{"compound": "InCoHf3", "space_group": "P2_1/m, No. 11", "method": "r2SCAN", "NN Hf–Co separation [Å]": 2.56, "NN Hf–In separation [Å]": 3.02}